Simulation summary

## cubic Laves phase YbIr2, neutral vacancy on the iridium sublattice, Yb-rich limit, 24-atom supercell
MACE-MPA-0 (machine-learned potential) results
formation enthalpy: 0.7 eV

## NdCuGa3 [I4mm], (100) surface, 4.2 Å film
SOGGA results
spin polarisation near the Fermi level: 63.98 %
largest single-site spin moment (m_max): 3.135 μB

## Fe2PtNi4 (010) surface [Cm, no. 8], 5.1 Å thick film
PBEsol results
net magnetic moment μ: 1.3 Bohr magnetons per atom

## Zn6Se5Te [P31m, no. 157]
r²SCANh results
calculated largest eigenvalue gap in the neighborhood of the Fermi level: 2.413 eV
calculated energy gap between occupied and unoccupied states: 2.413 eV

## YRhZnCd3 [R3m, no. 160]
PBEsol results
volume: 19 Å³ per atom

## Sr2CaMgCl8 [Immm]
WC results
remark: doubtful: it includes the strain energy of another functional's geometry
enthalpy of mixing ΔH_mix from the Cmmm end members SrCaCl4 and SrMgCl4: 1.555 meV atom⁻¹

## FePtCu [Imm2, no. 44]
r2SCAN results
electronic density of states near the Fermi level (within about 0.2 eV): 0.483 states/eV per atom
avg. Fermi velocity vF: 5.290 10⁵ m/s
spin polarisation near the Fermi level: -43.63 %
largest single-site spin moment (m_max): 3.276 μB

## TcF2Cl2 [Cmmm], neutral Tc-on-Cl antisite, 30-atom cell, from the pure elements
r²SCAN+rVV10 results
formation enthalpy: 2.9 eV

## YNbO4 (yttrium niobate) [P2/c, no. 13], (010) face, 5.4 Å thick film
r²SCAN+D3(BJ) results
E_surf: 1.6 J/m2

## MoMnFeAl (110) surface [F-43m, no. 216], 4.1 Å thick film
rev-vdW-DF2 results
net magnetic moment μ: 0.7 Bohr magnetons per atom

## MgZnO2 [Pmmn], (100) surface, 7.5 Å film
PBEsol results
average distance from each atom to its closest neighbor: 2.046 angstrom
film thickness (nucleus to nucleus): 5.961 angstrom
shortest interatomic distance: 2.021 angstrom

## BaAg2 (11-20) surface [P6/mmm, no. 191], 14.4 Å thick film
LDA results
remark: doubtful: it includes the strain energy of another functional's geometry
E_surf: 0.8 J/m2